Calculated properties

An O atom (bonded to 2 In, 1 Ga and 1 Zn at 2.01 to 2.26 Å) in amorphous InGaZnO4 quenched at 3 K/ps (defect-free, quenched sample 3) was studied in r2SCAN with semicore states (remark: such values missed their lab check; a learned potential made the glass), where its C_Q (e²qQ/h) of ¹⁷O equals -2.21 MHz.